Calculated properties

Task: estimate the r2SCAN result for Pb4Hg3Rh3Cs2 (P6/mmm, hexagonal).
Answer: volumetric mass density 8.84 g/cc, decomposition energy ΔEd (compound minus competing phases) 33 meV atom⁻¹, E_coh per atom 2.72 eV per atom and density of states at the Fermi level 0.66 per eV per atom

Q: What does r²SCAN+U give for brownmillerite Fe2Sr2O5 (Ima2, orthorhombic)?
A: The volumetric mass density is 4.98 g/cc and the decomposition energy ΔEd (compound minus competing phases) is -22 meV atom⁻¹.

Task: estimate the r2SCAN result for AuYRa2O6 (Fm-3m, cubic).
Answer: volumetric mass density 9.08 g/cc, decomposition energy ΔEd (compound minus competing phases) -24 meV atom⁻¹ and E_coh per atom 5.00 eV per atom

Q: What does r²SCAN+rVV10 give for Sn2NdSb2 (P4/nmm, tetragonal)?
A: The volumetric mass density is 7.26 g/cc and the density of states at the Fermi level is 0.486 per eV per atom.

Q: What does r2SCAN give for RaBa2O6 (I4/mmm, tetragonal)?
A: The volumetric mass density is 6.43 g/cc, the decomposition energy ΔEd (compound minus competing phases) is 6 meV atom⁻¹ and the E_coh per atom is 4.55 eV per atom.

Q: What does r2SCAN give for TiP2O7 (Pa-3)?
A: The volumetric mass density is 2.73 g/cc, the decomposition energy ΔEd (compound minus competing phases) is 26 meV atom⁻¹ and the E_coh per atom is 5.80 eV per atom.
Measurements on TiP2O7 (cubic, Pa-3) find a density of 3.106 g/cm³ (x-ray data).

Task: estimate the PBEsol result for V2MgO6 (C2/c, monoclinic).
Answer: volumetric mass density 3.02 g/cc

Task: estimate the r2SCAN result for TlPd (Pmmm, orthorhombic) (spin-paired calculation).
Answer: volumetric mass density 11.85 g/cc and density of states at the Fermi level 0.43 per eV per atom

Task: estimate the r2SCAN result for UWC2 (Pnma).
Answer: volumetric mass density 14.58 g/cc, decomposition energy ΔEd (compound minus competing phases) -168 meV atom⁻¹, E_coh per atom 7.54 eV per atom and density of states at the Fermi level 0.56 per eV per atom

Q: What does r²SCAN+U+rVV10 give for MoSbCl8 (Immm, orthorhombic)?
A: The volumetric mass density is 3.24 g/cc.

Q: What does r2SCAN give for U2Co3Si5 (Ibam)?
A: The volumetric mass density is 8.91 g/cc, the decomposition energy ΔEd (compound minus competing phases) is -11 meV atom⁻¹, the E_coh per atom is 5.41 eV per atom and the density of states at the Fermi level is 0.36 per eV per atom.
In the lab, it shows a density of 8.79 g/cm³ (X-ray density, X-ray diffraction).

Q: What does r²SCAN+rVV10 give for LaTeBr (Pmmn, orthorhombic)?
A: The volumetric mass density is 4.90 g/cc, the decomposition energy ΔEd (compound minus competing phases) is 112 meV atom⁻¹ and the E_coh per atom is 4.71 eV per atom.

Task: estimate the PBE result for MgGd3 (I4/mmm, tetragonal).
Answer: volumetric mass density 6.75 g/cc, decomposition energy ΔEd (compound minus competing phases) 47 meV atom⁻¹, E_coh per atom 3.14 eV per atom and density of states at the Fermi level 1.32 per eV per atom

Q: What does r2SCAN give for BP3 (R-3m, rhombohedral)?
A: The volumetric mass density is 2.41 g/cc, the decomposition energy ΔEd (compound minus competing phases) is 360 meV atom⁻¹, the E_coh per atom is 3.97 eV per atom and the density of states at the Fermi level is 0.17 per eV per atom.

Task: estimate the r²SCAN+rVV10 result for K3WOHS4 (Pmn21).
Answer: volumetric mass density 3.06 g/cc, decomposition energy ΔEd (compound minus competing phases) -24 meV atom⁻¹ and E_coh per atom 4.18 eV per atom

Task: estimate the r²SCAN+rVV10 result for ReBaO3Cl3 (Cc, monoclinic).
Answer: volumetric mass density 4.45 g/cc and E_coh per atom 4.87 eV per atom

Q: What does r²SCAN+U give for CoCs2O3 (Cmce, orthorhombic)?
A: The volumetric mass density is 4.76 g/cc.

Q: What does r2SCAN give for Tl2PdSr (Cmcm, orthorhombic)?
A: The volumetric mass density is 9.69 g/cc, the decomposition energy ΔEd (compound minus competing phases) is -26 meV atom⁻¹, the E_coh per atom is 3.00 eV per atom and the density of states at the Fermi level is 0.49 per eV per atom.

Q: What does r2SCAN give for RuScSr2O6 (I4/m, tetragonal)?
A: The volumetric mass density is 5.47 g/cc, the decomposition energy ΔEd (compound minus competing phases) is -69 meV atom⁻¹ and the E_coh per atom is 5.87 eV per atom.

Task: estimate the r2SCAN result for Bi5Ca4Li5Na2 (I-4, tetragonal).
Answer: volumetric mass density 4.48 g/cc, decomposition energy ΔEd (compound minus competing phases) 100 meV atom⁻¹ and E_coh per atom 2.63 eV per atom

Task: estimate the r2SCAN result for Ti4BaO9 (Pmmn, orthorhombic).
Answer: volumetric mass density 4.50 g/cc, decomposition energy ΔEd (compound minus competing phases) 4 meV atom⁻¹ and E_coh per atom 6.68 eV per atom
In experiments on it, the density is 4.55 g/cm³ (orthorhombic).

Task: estimate the r²SCAN+rVV10 result for VAlI6 (C2/m, monoclinic).
Answer: volumetric mass density 4.55 g/cc, decomposition energy ΔEd (compound minus competing phases) 71 meV atom⁻¹ and E_coh per atom 2.82 eV per atom

Task: estimate the r2SCAN result for MoO3-II.
Answer: volumetric mass density 4.60 g/cc, decomposition energy ΔEd (compound minus competing phases) 28 meV atom⁻¹ and E_coh per atom 5.58 eV per atom
Experiment gives MoO3 (orthorhombic layer structure, Pbnm, Pnma) a density of 4.709 g/cm³ (298 K, from lattice parameters). Experiment gives MoO3 (rhombic, Pnma) a cohesive energy of 5.5367 eV per atom (0 K).

Q: What does r²SCAN+rVV10 give for Co4W7B7Te2 (Cm, monoclinic)?
A: The volumetric mass density is 12.42 g/cc, the decomposition energy ΔEd (compound minus competing phases) is 216 meV atom⁻¹, the E_coh per atom is 6.58 eV per atom and the density of states at the Fermi level is 0.37 per eV per atom.

Task: estimate the r2SCAN result for Ba2ScReO6 (Fm-3m).
Answer: volumetric mass density 7.34 g/cc, E_coh per atom 6.19 eV per atom and density of states at the Fermi level 0.378 per eV per atom

Q: What does r2SCAN give for witherite (BaCO3) (Pnma)?
A: The volumetric mass density is 4.30 g/cc, the decomposition energy ΔEd (compound minus competing phases) is -391 meV atom⁻¹ and the E_coh per atom is 6.09 eV per atom.
In experiments on it, the density is 4.3 g/cm³ (witherite).

Task: estimate the PBE result for PtMg2 (Fddd, orthorhombic).
Answer: volumetric mass density 7.04 g/cc, decomposition energy ΔEd (compound minus competing phases) 8 meV atom⁻¹, E_coh per atom 3.54 eV per atom and density of states at the Fermi level 0.35 per eV per atom

Q: What does r2SCAN give for Hf2CdSrO6 (Pmn2_1, orthorhombic)?
A: The volumetric mass density is 8.30 g/cc, the decomposition energy ΔEd (compound minus competing phases) is 29 meV atom⁻¹ and the E_coh per atom is 6.45 eV per atom.

Task: estimate the PBE result for Ir2DyB (P6_222, hexagonal).
Answer: volumetric mass density 14.60 g/cc, decomposition energy ΔEd (compound minus competing phases) 82 meV atom⁻¹ and density of states at the Fermi level 0.55 per eV per atom

Task: estimate the r2SCAN result for Co2V3O8H3 (R3, rhombohedral).
Answer: volumetric mass density 4.50 g/cc, decomposition energy ΔEd (compound minus competing phases) 73 meV atom⁻¹ and E_coh per atom 5.12 eV per atom

Task: estimate the r2SCAN result for CuLi3S2 (P3m1, trigonal).
Answer: volumetric mass density 2.51 g/cc, decomposition energy ΔEd (compound minus competing phases) 102 meV atom⁻¹ and E_coh per atom 3.50 eV per atom

Task: estimate the PBE result for Li3Rh4SiB2 (P4/mbm).
Answer: volumetric mass density 6.50 g/cc, decomposition energy ΔEd (compound minus competing phases) 114 meV atom⁻¹, E_coh per atom 4.98 eV per atom and density of states at the Fermi level 0.27 per eV per atom